First-principles data

## OH-terminated amorphous SiO₂ (4.1 OH nm⁻²), MoCl5 adsorbed on a full inhibitor layer of tris(dimethylamino)(methyl)silane (bound by SiMe(NMe2)3 + H* → SiC5H15N2* + C2H7N; 1.4 per nm²), A = 1.45 nm² per cell
r2SCAN+rVV10 results
remark: one patch of a glass that a learned potential made; the adsorbed precursor is ionized, so this holds only at about one per cell; the slab has a lower form
shortest chlorine–hydrogen distance, from the molecule to the surface: 2.17 Å
Mo height of the precursor above the pristine layer's top heavy atom: 0.2 Å
net Bader charge of the adsorbed molecule: -0.49 e

## amorphous Si3N4 with 4.3 NH2 and 4.3 NH per nm², HfCl4 adsorbed on a full inhibitor layer of methanesulfonic acid (bound by MeSO3H + NH2* → CH3SO3* + NH3; 3.4 per nm²), less one molecule per cell,, 1.16 nm² cell
r2SCAN+rVV10 results
remark: a better pose may have been missed; one patch of a glass that a learned potential made; the slab has a lower form
shortest chlorine–hydrogen distance, from the molecule to the surface: 2.57 Å
shortest hafnium–oxygen distance, from the molecule to an inhibitor: 2.22 Å
Hf height of the precursor above the pristine layer's top heavy atom: 0.7 Å
net Bader charge of the adsorbed molecule: -0.04 e